Calculated properties

When solid Mg2(C9H20NSi)4 (C9H20NSi has SMILES C[Si](C)(C)[N-]C1CCCCC1) (molecular crystal, space group P-1, 1 formula unit per primitive cell) is calculated with rev-vdW-DF2, the mass density is 1.122 g/cm³ and the lowest optical phonon frequency at Γ is 32 1/cm.
We ran r2SCAN+rVV10 on the reaction Ga-O-H* + GaMe3 → Ga-O-GaMe2* + CH4 (next cycle's ligand exchange; following O-H* + GaMe3 → O-GaMe2* + CH4 and then O-GaMe2* + H2O → O-GaMe(OH)* + CH4 and then O-GaMe(OH)* + H2O → O-Ga(OH)2* + CH4; the grafted Ga is bonded to one O and one OH of the surface) on OH-terminated α-cristobalite SiO2(101) with 4.9 OH nm⁻² as single silanols (1.63 nm² cell) (remark: the starting surface has a lower form) and found that its shift in the cell's dipole toward the vacuum after the step and purge of any gaseous product, referenced to the pre-step surface is 0.02 e Å.
When Ag replacing Ti (AgTi) in rutile TiO2 (space group P42/mnm) (charge 0, spin 1/2, about D2h symmetry, nucleus: Ag with 6 O at 2.00 to 2.09 Å, part of the defect and with the most spin) is calculated with r2SCAN on HSE06 geometries (remark: this charge is never the stable one), the atomic spin population (Voronoi partitioning) is 0.376 electrons.
We ran TASK on r2SCAN geometries on GaSb (space group F-43m) doped with 2.7×10²⁰ cm⁻³ Te occupying 1.56% of the Sb sublattice (periodic array of neutral dopants, at the undoped r2SCAN+rVV10 lattice, no spin-orbit coupling) (remark: not checked against measurements) and found that its conduction band edge shift ΔEc on doping (lowest split level) is -0.072 eV, its spectral weight of the lowest CBM-derived level is 90 %, its E(2nd-lowest split CBM level, doped) − E_CBM(undoped) is 0.123 eV and its spectral weight of the second-lowest sublevel of the split CBM is 8 %.
When Ti interstitial in a-HfAl2O5 (charge 0, mean over cells' lowest sites) is calculated with DD-PBE0 on r2SCAN geometries (remark: not checked against measurements; a learned potential made the glass; an electronic state is unsure; the glass settled further in some cells), the formation energy with μ_Ti set to the energy of an isolated Ti atom is -2.85 eV.
When the elementary step RhCl(PF3)2* + B* → Rh(PF3)2* + BCl* on Rh(100) is calculated with RPBE//rev-vdW-DF2 (remark: a bond is so stretched that an adsorbate may be little more than its pieces; the barrier may be far too high, as the path may not begin at the reactant's lowest pose), the transition-state energy relative to the separately adsorbed reactants is 0.75 eV.
When gaseous SiPh(OMe) (name: methoxo(phenyl)silicon) is calculated with binary-encounter-Bethe (BEB) theory on Hartree-Fock orbitals with an ωB97M-V threshold (remark: this method missed its lab check), the maximum total EI cross section is 20.2 Å².
When a Sn atom (in C6H18N3Sn; bonded to 3 N, and to 2 Cu of the surface) of reacted Sn(NMe2)4 (split into C6H18N3Sn (on Cu) and C2H6N (on Cu)) on adsorbate-free Cu(100) (coverage 0.99 per nm²) is calculated with r2SCAN ΔSCF on r2SCAN+rVV10 geometries (remark: not checked against measurements; other products may be lower), the core-level Sn 3d5/2 binding-energy shift (relative to Sn bonded to 4 N in gaseous Sn(NMe2)4, after adding the adsorbate-free surface's work function) is -1.45 eV, the initial-state part of the Sn 3d5/2 shift (relative to Sn bonded to 4 N in gaseous Sn(NMe2)4, after adding the adsorbate-free surface's work function) is 0.87 eV and the final-state (screening) part of the Sn 3d5/2 shift (relative to Sn bonded to 4 N in gaseous Sn(NMe2)4, after adding the adsorbate-free surface's work function) is -2.32 eV.
When the 14 non-hydroxyl O atoms (those within 4 Å of the defect) at two interstitial H from a split H2 (charge 0; as one H on metal and a hydroxyl; the metals nearest to either H are In at 1.9 Å, In at 2.1 Å, In at 2.6 Å, In at 2.6 Å and In at 3.1 Å) in In2O3 in the amorphous state is calculated with r²SCAN (remark: not checked against measurements; a learned potential made the glass; includes a lasting rearrangement of the glass), the mean initial-state chemical shift in O 1s binding energy with respect to the same sites in the defect-free host is -0.18 eV.
We ran DD-RSH-CAM on Re on B's site in Al7BN8 (space group Cm) (an ordered alloy) and found that its most positive thermodynamically stable charge state is 4 e.
We ran r²SCAN on an O atom (bonded to 3 In and 1 Zn; 3.70 Å from the defect) at interstitial H (charge +1; as a hydroxyl; nearest metals In at 2.5 Å, In at 2.6 Å, Zn at 2.6 Å, In at 2.7 Å and Zn at 2.7 Å) in amorphous In-Ga-Zn oxide (In:Ga:Zn = 5:1:3) (remark: such values missed their lab check; a learned potential made the glass) and found that its electric quadrupole coupling constant C_Q of the O-17 nucleus is 1.84 MHz and its asymmetry ηQ of the quadrupole coupling tensor is 0.70.
We ran RPBE//r2SCAN+rVV10 on the reaction Al* + 3 F* + 2 HNMe2(g) → Al vacancy + AlF(NMe2)2(g) + 2 HF(g) at a top Al atom (originally bonded to 6 F) on (01-12) surface of α-AlF3 at its hexacoordinate site (1.92 nm² cell) (remark: r2SCAN+rVV10 missed its lab check on which materials etch) and found that its net reaction energy per atom removed is 5.42 eV.
When a single F adatom on clean GaAs(110) is calculated with transition-state theory on r2SCAN+rVV10 (remark: this method missed its lab check on barriers; a lower route may have been missed), the adatom hop rate per path along the second-easiest diffusion direction at 25 °C is 5e-15 s⁻¹, the adatom hop rate per path along the second-easiest diffusion direction at 100 °C is 1.5e-09 s⁻¹, the adatom hop rate per path along the second-easiest diffusion direction at 250 °C is 0.0026 s⁻¹ and the adatom hop rate per path along the second-easiest diffusion direction at 400 °C is 7.4 s⁻¹.
We ran optB88-vdW//rev-vdW-DF2 on the reaction AlCpCl* → AlCl* + (Cp)* on Al-terminated D023-ZrAl3(110) (remark: this method puts whole depositions too far uphill) and found that its ΔrE for separately adsorbed species is 0.26 eV.
We ran optB88-vdW on rev-vdW-DF2 geometries on an ordered monolayer of the carboxylic acid C8H8O2 (R-COOH → RCOO* + ½ H2, R = benzyl) on bare W(110) (remark: this kind of calculation missed its lab check; at one density or more, a carboxylate has bent over, and binds through its carbon too) and found that its grafting density giving the lowest per-molecule energy (of 3.54, 4.04 and 4.72) is 3.54 molecules/nm².
When C replacing O paired with Sr replacing Zr (CO–SrZr) in baddeleyite (ZrO2) (charge +2, at a 3-fold site of O, C1 symmetry) is calculated with RPBE at r2SCAN's lattice (remark: the structure may be metastable in r2SCAN), the average C–O bond length over 2 bonds to the defect C is 1.320 angstrom.
When the band of the antisymmetric C-H stretch of CH3 bonded to N (the highest in wavenumber of 3 such; one mode per cell) at the reacting site after the step SiMe3(NMe2) → SiMe3* + NMe2* on bare β-Si3N4(0001) (1.5 nm² cell) is calculated with GGA-PBEsol (remark: not checked against measurements; the product may have lower forms), the per-cell infrared absorption intensity for light polarized normal to the surface is 0.0 km/mol.
We ran r2SCAN with half a core hole on an O atom (of a hydroxyl; neighbours In at 2.14 Å (which has 5 O), In at 2.22 Å (6 O), In at 2.33 Å (5 O); H at 1.001 Å; 1.0 Å from the defect) at interstitial H (charge +1; as a hydroxyl; nearest metals In at 2.5 Å, In at 2.6 Å, In at 2.7 Å, In at 2.9 Å and In at 3.0 Å) in amorphous InZnO_x (In/Zn = 5/1) (1 eV broadening, energy scale calibrated to ZnO's measured peak) (remark: such values missed their lab check; a learned potential made the glass) and found that its oxygen K-edge XAS onset (0.25 Mb cross-section threshold) is 533.42 eV, its center of gravity of the O K-edge absorption from 528 to 548 eV is 539.96 eV, its position of the 1st of 2 absorption peaks at the O K edge is 535.0 eV and its O K-edge absorption peak energy (2nd of 2 peaks) is 540.6 eV.
We ran r2SCAN+rVV10 on the reaction Pd* + 2 Cl* + 2 THF(g) → Pd vacancy + PdCl2(THF)2(g) at a top Pd atom (originally bonded to 4 Cl) on α-PdCl2(110) (1.55 nm² cell) (remark: not checked against measurements) and found that its net reaction energy per atom removed is 2.65 eV.
We ran PBEsol on r2SCAN geometries on Co diffusing by the vacancy mechanism in Mo3Al (space group Pm-3n) (on Mo's site, paired with a vacancy of Mo) (remark: the same calculation in r2SCAN missed its lab check; an upper bound) and found that its extrinsic diffusion activation energy (fixed vacancy concentration) is 2.52 eV.
When the gas-phase ligand exchange SiH2I2 + SnCl4 → SiHClI2 + SnHCl3 is calculated with transition-state theory with Eckart tunneling on ωB97M-V//ωB97X-D3(BJ) (remark: not checked against measurements), the log10 of the per-collision reaction probability at 100 °C in the high-pressure limit is -23.6, the log10 of the per-collision reaction probability at 200 °C in the high-pressure limit is -19.9, the log10 of the per-collision reaction probability at 300 °C in the high-pressure limit is -17.5 and the log10 of the per-collision reaction probability at 400 °C in the high-pressure limit is -15.8.
We ran ωB97X-D3(BJ) on the reactant complex of the gas-phase protolysis Al(C2H5)3 + CH3SH → Al(C2H5)2(CH3S) + C2H6 (singlet) and found that its r_H–C (bond formed during the reaction) is 3.23 angstrom and its Mayer bond order of the new H–C bond made by the reaction is 0.00.
When one F atom on free-standing monolayer h-BN with a single B vacancy whose 3 rim atoms are replaced by O is calculated with r2SCAN+rVV10 (remark: barely checked against measurements), the E(host) + E(free atom) − E(host + atom) at the lowest-energy site is 1.73 eV, the E_ads(½ F2) at the deepest site is -0.89 eV and the ΔE_trap at the deepest site (relative to a pristine-sheet adatom, negative if trapped) is -0.11 eV.
When an O atom (neighbours Ga at 1.84 Å (which has 5 O), Ga at 1.94 Å (5 O), Ga at 2.16 Å (4 O); 2.45 Å from the defect) at an O vacancy holding two H (charge 0; as two H on metals; the missing O was bonded to 3 Ga; nearest metals Ga at 1.9 Å, Ga at 2.3 Å, Ga at 2.7 Å, Ga at 3.0 Å and Ga at 3.3 Å) in amorphous InGaO_x (In/Ga = 1/2) is calculated with r2SCAN ΔSCF (remark: not checked against measurements; a learned potential made the glass; includes a lasting rearrangement of the glass), the O 1s XPS binding energy shift vs. the mean over O atoms in the defect-free film is -0.37 eV.